Calculated properties

Cu4RuTa in F-43m was studied in optB86b-vdW, where its atomic volume equals 13 Å3/atom.
La2NaO6Ta in P21/c was studied in PBEsol, where its atomic volume equals 14 Å3/atom.
Within LDA, Sc3Te4 in C2/m is found to have a density of states within about 0.2 eV of the Fermi energy of 0.546 states/eV per atom.
Within r2SCAN, Ti10B5CSi4 in Pm (+1% uniaxial strain along [100]) is found to have a calculated band gap E_g of 0.0 eV.
Within PBEsol+D3, magnesium germanium nitride in Cm (remark: doubtful) is found to have a hole conductivity effective mass (directional harmonic mean) of 1.349 m₀.
Within r2SCAN, Ag4Al5Ni in P3m1 (-2% biaxial strain in the (0001) plane) is found to have a density of states within about 0.2 eV of the Fermi energy of 0.350 states/eV per atom, an E(ε) − E(0) of 7.747 meV per atom and an average of the two in-plane principal stresses (tension taken as positive) of -3.825 GPa.
Within r2SCAN, Bi2FeO6Ru in P4/mmm (at 10 GPa) is found to have a magnetic moment of 0.6 μB per atom.
C6H6In2F2O4 in P-1 (at 0.5 GPa) was studied in DD-RSH-CAM, where its calculated smallest direct gap equals 5.878 eV.
Within HSE06, HfMgN2 in P3m1 is found to have a ΔE_f of -1.4 eV atom⁻¹.
Within r2SCAN, BiGaO3 in R-3c is found to have a ΔE_f of -1.6 eV atom⁻¹.
Within r2SCAN+D3(BJ), F5H2NTe in P21 is found to have a hole conductivity effective mass (directional harmonic mean) of 4.687 m₀.
Within HSE06, C4Hf5S in R-3m is found to have a ΔE_f of -1.2 eV atom⁻¹.
hexagonal WO3 in P6/mmm (+3.38% shear strain between [1-100] and [0001]) was studied in PBEsol, where its E(ε) − E(0) equals 3.212 meV per atom and its stress in shear equals 2.017 GPa.
Within HSE06, NPtV3 in Pm-3m is found to have a ν (Hill average) of 0.365, a longitudinal wave speed c_L in a polycrystal of 6.243 km/s, a transverse sound velocity v_t of the polycrystalline aggregate of 2.882 km/s and a θ_D from the mean sound velocity of 425.7 K.
Within PET-OMat-S (machine-learned potential), Mg4PbP2Sb2 in P4/mmm (remark: without LO-TO splitting) is found to have a highest-frequency Γ mode without LO–TO splitting of 356 1/cm.
Within WC, lithium hydride in Fm-3m is found to have a ν (Hill average) of 0.068, a longitudinal wave speed c_L in a polycrystal of 11.02 km/s, a transverse sound velocity v_t of the polycrystalline aggregate of 7.504 km/s and a θ_D from the mean sound velocity of 1216 K. In the lab, LiH (Fm-3m) shows a Poisson's ratio of 0.089 (polycrystal, 298 K, 7Li isotope, Voigt average of single-crystal constants, ultrasound), a longitudinal speed of sound of 10.05 km/s (polycrystal, 298 K, 7Li isotope, ultrasound), a transverse speed of sound of 6.7 km/s (polycrystal, 298 K, 7Li isotope, shock waves) and a Debye temperature of 953 K (0 to 300 K, calorimetric, 7Li isotope, average over 0-300 K).